When trigonal Ba3Bi2Na3Sb [P31m] is calculated with optB86b-vdW, the calculated widest gap near the Fermi level is 0.579 eV and the calculated gap between filled and empty levels is 0.579 eV. We ran GW (G0W0 from PBEsol) on a neutral Te_{Zn} center (next to 1 S and 3 Te) in orthorhombic STe3Zn4 [Amm2] (32-atom cell) (remark: doubtful: the step to a band edge, which was taken from another method's bands, may not hold here) and found that its calculated widest gap near the Fermi level is 1.156 eV and its calculated gap between filled and empty levels is 1.156 eV.